Bi6Cu3S10I (space group Pnma)
functional: r2SCANh
formation energy: -0.39 eV atom⁻¹